Simulation summary

Crystal	Space group	Theory	Remark	Result
MoReS4	#187	r2SCAN	-	electronic density of states at the Fermi level N(EF) 0.876 states/eV per atom
HfN2V	#187	LDA	doubtful	average electron speed at the Fermi level 3.478 10⁵ m/s